Computed values

When oxygen vacancy (V_O) in amorphous InGaZnO$_4$ quenched at 3 K/ps (n = 31 electron-trap sites, E$_F$ = E$_{CBM}$) is calculated with HSE (remark: a learned potential made the glass; not checked against measurements), the share of sites whose stable charge is +2 is 61 % and the share of sites whose stable charge is 0 is 39 %.

When Ti at the Cu(111)/TaN(0001) coincidence interface with Ta-terminated WC-type TaN (most favourable interstitial site, a single solute atom per 0.66 nm², 4:3 in-plane cell ratio, misoriented by 30°, TaN strained -0.6%/-0.6%) is calculated with r²SCAN (remark: not checked against measurements; an idealized interface, with no sites tried inside the TaN), the segregation energy from a substitutional site in bulk Cu (negative if bound) is 1.02 eV.

When W on Al's site in Al5W in P6322 (site of multiplicity 2 and symmetry 3.2, lowest such form found) is calculated with RPBE + dilute-defect thermodynamics (remark: not checked against measurements), the effective (Arrhenius) formation energy at 300 °C (stoichiometric crystal) is 1.65 eV, the effective (Arrhenius) formation energy at 300 °C (0.2 at.% excess Al) is 2.94 eV and the effective (Arrhenius) formation energy at 300 °C (0.2 at.% excess W) is -0.01 eV.

When substitutional F (F$_{\mathrm{Si}}$) in Si (q = +1, with off-site relaxation of the fluorine atom) is calculated with PBEsol (partly with r2SCAN force constants) + T-matrix (remark: not checked against measurements; from a small supercell, whose images affect the defect strongly; rough, as an atom is too loosely held to be harmonic), the resonant phonon-scattering frequency is 1.4 THz.

When the reaction CpH* → (Cp)* + H* on Si-terminated PtSi(011) (axes b < a < c) is calculated with rev-vdW-DF2 (remark: not checked against measurements), the reaction energy (each species adsorbed separately) is 0.33 eV.

When gaseous La(SH)2 (name: bis(sulfanyl)lanthanum) is calculated with ωB97M-V//ωB97X-D3(BJ) (remark: not checked against measurements), the vertical ionization energy is 5.70 eV, the adiabatic ionization energy is 5.55 eV and the vertical electron affinity is 1.13 eV.

When an oxygen vacancy in a stack of a-HfO$_2$ between two TaN(001) electrodes (in a-HfO$_2$, 5.7 Å from the outermost atomic plane of the electrode at interface 2, coordinated by 4 Hf, 8.0×10¹³ cm⁻²) is calculated with LAK (remark: one site in one model; not checked against measurements), the formation energy at the electrode's Fermi level (against O2 molecules) is 6.37 eV, the scavenging energy to move this site's O into the electrode (negative if favourable) (between the electrode's inner atoms) is 5.26 eV, the scavenging energy to move this site's O into the electrode (negative if favourable) (in a vacancy of N that the electrode already has) is 4.97 eV and the energy to move this site's O to the nearer interface (negative if favourable) is 2.66 eV.

When an O atom (bonded to 3 Ga; 3.06 Å from the defect) (the lower in coupling of 2 such) at an O vacancy (charge 0; the missing O was bonded to 3 Ga; nearest metals Ga at 1.6 Å, Ga at 1.6 Å, Ga at 1.9 Å, Ga at 3.4 Å and Ga at 3.5 Å) in amorphous Ga$_2$O$_3$ is calculated with HSE06 on r2SCAN geometries (remark: such values missed their lab check; a learned potential made the glass), the quadrupole coupling C_Q of ¹⁷O is 4.56 MHz.

When 8-layer MoSe$_2$ with AbA BcB CaC AbA BcB CaC AbA BcB stacking (stacking written from the bottom layer up, anion sites capitalized) is calculated with r2SCAN+rVV10 (remark: not checked against measurements), the mean electrostatic potential at layer 2's atoms minus layer 1's (from the bottom) is -40.5 mV, the electron transfer upward from layer 1 to layer 2 is 1.41 ×10¹² cm⁻², the mean electrostatic potential at layer 3's atoms minus layer 2's (from the bottom) is -49.5 mV, the electron transfer upward from layer 2 to layer 3 is 1.51 ×10¹² cm⁻², the mean electrostatic potential at layer 4's atoms minus layer 3's (from the bottom) is -49.9 mV and the electron transfer upward from layer 3 to layer 4 is 1.51 ×10¹² cm⁻².

When an O atom (bonded to 2 Ga and 1 Zn at 1.83 to 2.05 Å) (the higher in coupling of 2 such) in amorphous oxide of Ga and Zn in the atomic ratio 1:1 (sample 1, generated by quenching, no defect introduced) is calculated with r²SCAN (remark: such values missed their lab check; a learned potential made the glass), the quadrupole coupling C_Q of ¹⁷O is 6.08 MHz and the field-gradient asymmetry η is 0.71.

When Hf at the coincidence interface of Cu(111) with bcc Ta(110) (area per solute 0.78 nm², surface cell ratio 14:10, relative rotation 10.2°, residual Ta strain 3.1% / -2.7%) is calculated with r²SCAN (remark: not checked against measurements; an idealized interface, with no sites tried inside the Ta), the segregation energy from a substitutional site in bulk Cu (negative if bound) (most stable site) is -0.38 eV.

When one impact of a neutral 25 eV He atom on adsorbate-free W(100) (incident along the normal, on a line that passes 1.29 Å from W at the top and 1.64 Å from W at the top, slab at 0 K) is calculated with r2SCAN molecular dynamics (remark: not checked against measurements; one trajectory, not a mean), the kinetic energy of the reflected He is 19.85 eV, the share of its energy that the reflected He keeps is 79.4 %, the exit angle of the reflected He (from the normal) is 26 degrees and the scattering angle of the reflected He (from its incident direction) is 154 degrees.

When polar orthorhombic Hf$_{0.5}$Zr$_{0.5}$O$_2$ whose cation sites are 6.25% Y and 3.12% Ge, with 1.56% of the O sites vacant to compensate (σ = 0, Zr$_{15}$Hf$_{14}$Y$_2$GeO$_{63}$ SQS (one configuration), homogeneous P reversal through P4_2/nmc) is calculated with r2SCAN+rVV10, the volume per cation site (at the transition state) is 33.77 Å³ and the calculated band gap (at the transition state) is 4.10 eV.

When a Si-vacancy complex (Si$_{\mathrm{Cu}}$–V$_{\mathrm{Cu}}$) in Cu (lowest-energy structure on the migration pathway) is calculated with r²SCAN (remark: a rival form or path lies close; the same calculation in PBEsol missed its lab check), the lowest principal value of the elastic dipole (positive if it expands the crystal) is -4.3 eV, the middle principal value of the elastic dipole (positive if it expands the crystal) is -3.9 eV and the highest principal value of the elastic dipole (positive if it expands the crystal) is -3.1 eV.

We ran r2SCAN on r2SCAN+rVV10 geometries on a surface Ir atom (bonded to 9 Ir, and to I of the adsorbate; level with the adsorbate-free surface's top heavy atom; one of 3 alike) beside intact adsorbed HfI4 on bare Ir(111) slab (surface coverage 0.98 nm⁻²) (remark: partly dissociated, with a bond stretched by over 18%; at best metastable, as a reacted form is lower) and found that its Bader charge of Ir (ground state) is -0.05 e, its Bader charge of Ir (with the core hole, counting its charge) is -0.20 e and its range of the initial-state Ir 4f7/2 shifts over the like atoms (highest less lowest) is 0.07 eV.

We ran r²SCAN on one added water molecule (whole or as two hydroxyls) in amorphous In-Ga-Zn oxide (In:Ga:Zn = 5:1:3) (at a site beside a void where it rests at charge 0 as two hydroxyls, with O bonded to Zn at 1.93 Å, In at 2.14 Å, and O bonded to In at 2.18 Å, Zn at 2.22 Å, In at 2.25 Å, Fermi level at the conduction band minimum, against water vapour) (remark: a learned potential made the glass; not checked against measurements, and a related check on crystals missed; without dispersion; one site in one model) and found that its formation energy (charge 0) is -0.75 eV.

When the aqueous cleavage of the Si-N bond of Si(OH)3-NH2 (a cluster model of silicon nitride) by OH⁻ (no further explicit waters, etchant at 1 mol/L, associative path) is calculated with r2SCAN-D4/SMD//B3LYP-D4 (remark: this method missed its lab check; with so few waters the separated reactants lie too high, so the etchant seems too reactive), the Gibbs energy of the reactant complex relative to the separated reactants (25 °C) is -51.1 kJ/mol, the Gibbs energy of the first transition state relative to the separated reactants (Si-O forms, 25 °C) is 32.6 kJ/mol, the Gibbs energy of the intermediate relative to the separated reactants (adduct, 25 °C) is -23.9 kJ/mol and the Gibbs energy of the product complex relative to the separated reactants (25 °C) is -90.2 kJ/mol.

We ran GGA-PBEsol on Li/Si co-substituted wurtzite GaN with cation-site fractions of 4.17% Li and 8.33% Si (zero stress, one Ga$_{42}$Si$_4$Li$_2$N$_{48}$ special quasirandom structure (SQS)) (remark: not checked against measurements) and found that its lattice constant a is 3.164 Å and its lattice constant c is 5.147 Å.

We ran r²SCAN on an O atom (bonded to 1 In and 2 Ga; 3.21 Å from the defect) at an O vacancy (charge 0; the missing O was bonded to 2 In and 1 Ga; nearest metals Ga at 1.6 Å, In at 1.9 Å, In at 2.4 Å, Ga at 3.0 Å and Ga at 3.4 Å) in amorphous oxide of In and Ga in the atomic ratio 1:2 (remark: such values missed their lab check; a learned potential made the glass) and found that its quadrupole coupling C_Q of ¹⁷O is 5.85 MHz and its field-gradient asymmetry η is 0.42.

We ran r2SCAN+rVV10 on a Pca2_1 ZrO$_2$ (011) slab in vacuum (8 cation layers) (polar axis ∥ c, 3 O_ads (peroxide)/38 Å² on each face) (remark: not checked against measurements) and found that its mean bond length in cation layer 1 (counted from the polarization's positive face) is 2.169 Å, its mean bond length in cation layer 2 (counted from the polarization's positive face) is 2.140 Å, its mean bond length in cation layer 3 (counted from the polarization's positive face) is 2.128 Å, its mean bond length in cation layer 4 (counted from the polarization's positive face) is 2.131 Å, its mean bond length in cation layer 5 (counted from the polarization's positive face) is 2.130 Å and its mean bond length in cation layer 6 (counted from the polarization's positive face) is 2.129 Å.

When an isolated pair of neutral Zn and Re atoms (lowest electronic state found, relative to the separate atoms) is calculated with scalar-relativistic CCSD(T) (remark: not checked against measurements; lacks spin-orbit coupling, which matters here), the interaction energy (1 Å apart) is 166.2 eV, the interaction energy (1.1 Å apart) is 105.2 eV, the interaction energy (1.2 Å apart) is 67.50 eV, the interaction energy (1.3 Å apart) is 44.22 eV, the interaction energy (1.6 Å apart) is 13.19 eV and the interaction energy (1.8 Å apart) is 6.173 eV.

We ran r2SCAN on rescaled PBEsol geometries on a free-standing (110) slab, 1.2 nm thick, of cubic AlCo in #221 (6 atomic layers thick, top surface covered by an ordered fluorine overlayer at 8.9 atoms nm⁻²) (remark: this method missed its lab check on elements' work functions) and found that its work function (mean of the top and bottom faces) is 5.00 eV.

We ran r2SCAN+rVV10 on Y-doped wurtzite Al$_{0.75}$Sc$_{0.25}$N with Y on 16.7% of cation sites ((0001) film, biaxial strain ε = +1%, one quasi-random cation arrangement in an Al$_{28}$Sc$_{12}$Y$_8$N$_{48}$ cell) (remark: the same calculation in HSE06 missed its lab check) and found that its calculated band gap (counting any defect levels) is 3.25 eV.

When gaseous TaMe2 (name: dimethyltantalum) is calculated with ωB97M-V//ωB97X-D3(BJ), the Ta 5d share of the orbital emptied by vertical ionization is 50 %, the Ta 6s share of the orbital emptied by vertical ionization is 46 % and the root-mean-square radius of the orbital emptied by vertical ionization is 1.7 Å.